LuCu<sub>3</sub>Al<sub>2</sub> [Cmmm] by DFT-r2SCAN => mean Bader basin volume V<sub>Bader</sub> of Lu 15.1 Å^3, mean Bader basin volume V<sub>Bader</sub> of Cu 17.7 Å^3, mean Bader basin volume V<sub>Bader</sub> of Al 11.5 Å^3